First-principles data

Compound	Space group	System	Theory	Remark	Result	experiment
Hf₄AuS₈	I4̄m2, no. 119	-	OFR2	-	density of states within about 0.4 eV of the Fermi level 0.315 states/eV per atom	-
BaFeP	P4/nmm, no. 129	-	PET-OMat-S (machine-learned potential)	-	formation energy -0.7 eV per atom	-
CrRh₄	I4/m, no. 87	-	SevenNet-l3i5 (machine-learned potential)	-	shear modulus (Hill average) 88.08 GPa; Young's modulus (Hill average) 238.5 GPa; elastic constant C11 368.7 GPa; elastic constant C12 200.4 GPa; elastic constant C13 249.9 GPa; elastic constant C33 309.6 GPa	-
(110)-oriented LaPd₂GeSb surface	P4/nmm, no. 129	8.9 Å thick film	r2SCAN	-	density of states within about 0.2 eV of the Fermi level 0.555 states/eV per atom	-
La₅PSb₄	I4/mmm, no. 139	neutral native Sb interstitial (Sbᵢ), 30-atom simulation cell, with respect to the elemental phases	LDA	doubtful: it includes the strain energy of another functional's geometry	formation energy 2.2 eV	-
HfZrNi₃	Cmc2₁, no. 36	-	PET-OMat-S (machine-learned potential)	-	shear modulus (Hill average) 42.67 GPa; Young's modulus (Hill average) 117.2 GPa; highest zone-centre vibration of the computed cell 349.9 cm⁻¹; energy of mixing from Zr2Ni3 and Hf2Ni3 in the Cmce structure 2.088 meV/atom; Poisson's ratio (Hill average) 0.373; longitudinal speed of sound in a polycrystal 4.650 km/s	-
Sr₄RuO₆	R3̄c, no. 167	-	PBEsol	-	formation energy -2.4 eV per atom	-
Ti2W2CN	I-4m2	-	optPBE-vdW	-	density of states within about 0.2 eV of the Fermi level 0.741 states/eV per atom	-
Pb₂Sn₄SSe₅	P1, no. 1	Bi atom occupying a Se lattice site (Bi_Se) (site 3 of 5), 1 in every 10 substituted	PBEsol	-	lattice constant a 4.230 Å; lattice constant b 7.295 Å; lattice constant c 11.24 Å; mean distance from the doped site to its 6 nearest neighbours 3.072 Å; change in volume per atom 1.177 %	-
Ti₂CoAl₂	I4mm, no. 107	neutral Al monovacancy (V_Al) (4-fold site), 25-atom simulation cell, with respect to the elemental phases	LDA	doubtful: it includes the strain energy of another functional's geometry	formation energy 3.5 eV	-
Ti₃Ir₂PdZnIn₂	Amm2, no. 38	-	HSE06	-	calculated band gap 0.0 eV	-
(100)-oriented CdHgS₂ surface	P4̄m2, no. 115	10.4 Å thick film	LDA	doubtful: it includes the strain energy of another functional's geometry	surface energy 0.4 J/m²	-
(010)-oriented Y₂ScN₃ surface	Immm, no. 71	7.1 Å thick film	HSE06	-	mean distance to the nearest neighbour 2.306 Å; distance between the film's outermost nuclei 4.709 Å; shortest distance between two atoms 2.242 Å	-
Cd2SnO4	Pbam	(010) surface, 9.9 Å film	vdW-DF3-opt2	-	electron affinity 5.4 eV	-
Fe5Ge3	Im-3m	-	WC	-	density of states within about 0.4 eV of the Fermi level 0.753 states/eV per atom; spin polarisation near the Fermi level 27.44 %; largest spin moment on one atom 2.482 μB	Fe5Ge3 (B8_2, P63/mmc): ordered moment = 1.9 μB (for Fe, 0 K, 2d site)
TaOs	C2/c, no. 15	-	r2SCAN	-	density of states within about 0.4 eV of the Fermi level 0.565 states/eV per atom	-
TiAu2Ga	P4/mmm	neutral Ga vacancy, 32-atom cell	r2SCAN	-	density of states within about 0.4 eV of the Fermi level 0.516 states/eV per atom; spin polarisation near the Fermi level 18.28 %; net spin moment of the cell 8.617 μB; largest spin moment on one atom 0.830 μB	-
(101̄0)-oriented D019 Ti₃Sn surface	-	10.1 Å thick film	HSE06	doubtful: it includes the strain energy of another functional's geometry	surface energy 1.8 J/m²	-
L21 NbCo₂Al	-	Hg atom occupying an Al lattice site (Hg_Al), 1 in every 8 substituted	r2SCAN	-	density of states within about 0.4 eV of the Fermi level 0.333 states/eV per atom; spin polarisation near the Fermi level 64.93 %; net spin moment of the cell 15 μB; largest spin moment on one atom 1.162 μB	-
(110)-oriented RhAuGa₃ surface	C2/m, no. 12	8.7 Å thick film	PBEsol	doubtful: the cells may differ in a second way, such as a distortion that only some of them made, so their differences needn't come from the stated change	surface energy 0.8 J/m²	-
Ni₃Se₄O₁₀Cl₂	C2/m, no. 12	Bi atom occupying a Se lattice site (Bi_Se), 1 in every 8 substituted	r2SCAN+rVV10	not the ground state	net spin moment of the cell 11 μB; largest spin moment on one atom 1.655 μB	-
Fe₃Co₂Pt₄	C2/m, no. 12	-	PBEsol	-	calculated band gap 0.0 eV	-
Y₃Ga₂Ge₂	C2/m, no. 12	-	HSE06	-	bulk modulus 79 GPa	-
(110)-oriented SrScAgSSe₂ surface	Cmcm, no. 63	7.7 Å thick film	HISS	-	calculated band gap 3.0 eV	-